{"compound": "Ca2SnMg2Se5", "space_group": "I4mm", "method": "r²SCAN-L", "calculated smallest direct gap [eV]": 0.555}
{"compound": "hexagonal SrPdP", "space_group": "P6_3/mmc, hexagonal", "method": "r²SCAN", "remark": "without LO-TO splitting", "highest-frequency Γ mode without LO–TO splitting [cm^-1]": 304}
{"compound": "Au3POSe3", "space_group": "Cm", "method": "r²SCAN", "E_form [eV atom⁻¹]": -0.22}
{"compound": "VSTe", "space_group": "P2/m", "method": "r²SCAN+rVV10", "average DOS within approximately ±0.2 eV of the Fermi level [states/eV per atom]": 0.405, "spin polarization near the Fermi level [%]": 77.89, "arithmetic mean of the Voigt and Reuss shear moduli [GPa]": 17.39, "aggregate Young's modulus Y (VRH) [GPa]": 44.25, "maximum site-projected spin moment [Bohr magnetons]": 1.429, "Poisson's ratio from the Hill-averaged bulk and shear moduli": 0.273}
{"compound": "monoclinic HfVO4", "space_group": "C2/m, monoclinic", "system": "+1.6% (001) biaxial strain", "method": "PET-OMat-S (machine-learned potential)", "average volume per atom [Å^3/atom]": 13.7}
{"compound": "HfSn2PtS8", "space_group": "C2/m", "method": "PBEsol", "remark": "doubtful", "reciprocal of the direction-averaged inverse hole effective mass [m_0]": 0.926}
{"compound": "monoclinic Na5BiO5", "space_group": "C2/m, monoclinic", "method": "DD-r²SCANH", "calculated smallest direct gap [eV]": 3.588}
{"compound": "tetragonal KCo2S2", "space_group": "I4/mmm, tetragonal", "method": "LDA", "calculated energy gap [eV]": 0.00}